LDA run on AlHfSc2C (space group P4/mmm) finished: formation energy from the elements = -0.62 eV atom⁻¹
r2SCAN+rVV10 run on ordered ReS0.5Te1.5 (space group P-3m1) finished: formation energy from the elements = 0.09 eV atom⁻¹